According to r²SCAN+rVV10, Bi2Sb2S3 (space group R-3m) has a bulk modulus of 36 GPa.
At the r²SCAN level, FeCuGa (space group P4/nmm) shows a net moment of 0.8 μB per atom.
At the r²SCAN+rVV10 level, the NbAs (105) surface (space group I41md) shows a surface energy of 2.3 J/m².
According to HSE06, Rb2Mn3S4 (space group Ibam) has a theoretical band gap of 3.4 eV.
At the r²SCAN level, the (100) surface of Ga2AlN3 (space group Cmc21) shows a surface energy of 2.0 J/m².
According to r²SCAN, BaAg2SiS4 (space group I222) has an energy of formation of -1.1 eV per atom.
According to r²SCAN+U, a neutral Ni vacancy in NiSeO4 (space group Cmcm) (Ni-rich) has a defect formation energy of 6.1 eV.
According to r²SCAN+rVV10, CrP2O7 (space group P21) has a volume of 12 Å³ per atom.
At the r²SCAN level, johachidolite (CaAlB3O7) shows an electronic permittivity of 3.00, a lowest optical vibration at Γ of 107 cm⁻¹ and a highest vibration at Γ, with the longitudinal shift of 1400 cm⁻¹.
At the r²SCAN, against HSE06's band edges level, Ti on Ga's site in ZnGaPS (space group R3m) shows a defect's donor level, below the conduction-band bottom of 1.60 eV, a defect's acceptor level, above the valence-band top of 2.00 eV and a defect's deepest level, from the nearer band edge of 1.19 eV.
At the a hydrogen-like model (on r²SCAN+rVV10's band mass) level, interstitial Na in AgZnInSe3 (space group Cm) (remark: a hydrogen-like estimate) shows a defect's donor level, below the conduction-band bottom of 0.01 eV and a defect's deepest level, from the nearer band edge of 0.01 eV.
According to r²SCAN, Ag2SnSe3 (space group Cc) (temperature: 300, doping: 19) has a complexity factor with 10¹⁹ electrons per cm³ at 300 K of 0.9, a ratio of the best axis's peak power factor with electrons at 300 K to the worst axis's at that doping of 1.4, a complexity factor with 10¹⁹ holes per cm³ at 300 K of 3.1 and a ratio of the best axis's peak power factor with holes at 300 K to the worst axis's at that doping of 2.1.